* methyl-functionalized amorphous SiO₂ (model of SiOCH) with 2.8 Si-CH₃/nm² and 1.4 OH/nm², SiH3Cl adsorbed, lateral cell area: 1.45 nm²: r2SCAN+rVV10 (remark: not checked against measurements; one patch of a glass that a learned potential made; the slab may have a lower form) adsorption energy for molecular (undissociated) adsorption, negative if favorable -0.42 eV
* Sn_2 on clean Ti-terminated TiN(111), lowest-energy structure found, unreacted with the surface: r2SCAN+rVV10 (remark: this method missed its lab check; the program warned about an electronic state; the slab's magnetism may be an artefact) Eb = [n E_adatom/slab − E_cluster/slab − (n − 1) E_slab]/n 0.16 eV, E_detach (one atom to an isolated adatom) 0.33 eV, average energy per atom needed to remove all atoms of the cluster from the surface to vacuum as free atoms 4.69 eV
* gas-phase reaction CH3CH2CH2CH3 → CH3CH2CH2 + CH3: a collision-limit estimate on ωB97M(2)//PBE0-D3(BJ) with Lindemann falloff (remark: not checked against measurements) decadic logarithm of the maximum rate coefficient in s⁻¹ at 300 °C in 100 Pa of N₂ -15.0
* fcc rhodium (111) junction containing 7.1 hydrogen atoms per square nanometre at the interface, layers listed bottom to top, parallel close-packed rows, the two electrodes aligned: DFT (r2SCAN) (remark: an idealized interface) Bader charge per area on the H (positive = electron loss) -0.7 e/nm²